Computed values

| Crystal | Case | Method | Remark | Charge state with the lowest formation energy at every Fermi level in the In0.5Ga0.5As gap [e] |
|---|---|---|---|---|
| As dangling bond (backed by one Al, one Ga and one In) with O in place of the As near the interface of Al2O3 on As-terminated In0.5Ga0.5As(001) | 1.1 Å into the In0.5Ga0.5As from interface 1, the upper As-terminated (001) face of In0.5Ga0.5As against Al2O3 | r2SCAN | one site in one model; shallow levels aren't counted | 0.00 |